Simulation summary

Formula; System; Method; Remark; Energy of the transition state relative to the neutral dangling bond alone, H2 in the gas and a hole at the valence edge of 4H-SiC [eV]
•C≡Si_3 centre near the polar-face 4H-SiC/SiO2 interface; 0.8 Å into the 4H-SiC from interface 2, the C face, (000-1), of 4H-SiC against SiO2, total charge +1, reaction: C-H + H in a bond of the channel → bare C + H2; HSE06; "one path at one site in one model; an end point may not be fully relaxed; more than one step, with one saddle converged; this method missed its lab check"; 0.57